When a boron interstitial (Bᵢ) in m-HfO₂ (net spin moment: 1 μB for charge -2, 0 μB for charge -3, metastable defect configuration for charge -3) is calculated with DD-r²SCAN (remark: one charge is never the lowest (negative U); such values missed their lab check), the Franck–Condon energy EFC in final charge state -2, from the ground-state geometry of initial charge state -3 is 1.06 eV, the mean number of phonons emitted (Huang–Rhys factor) on relaxing in charge state -2 from the charge -3 geometry is 31, the effective mode energy in charge state -2, one-dimensional -2/-3 configuration coordinate is 28 meV, the Franck–Condon energy EFC in final charge state -3, from the ground-state geometry of initial charge state -2 is 1.03 eV, the mean number of phonons emitted (Huang–Rhys factor) on relaxing in charge state -3 from the charge -2 geometry is 30 and the effective mode energy in charge state -3, one-dimensional -2/-3 configuration coordinate is 28 meV.